First-principles data

Q: What does RPBE give for Ti substituting for Al at the Σ3 (112)[1-10] symmetric tilt grain boundary in IrAl with the CsCl structure (areal solute density 1/0.88 nm⁻²) (remark: not checked against measurements)?
A: The ΔE_seg for the lowest-energy segregation site, bulk IrAl substitutional reference (negative = attractive) is -0.29 eV.